1. cubic VRuSi [#216]: PBE formation enthalpy -0.2 eV/atom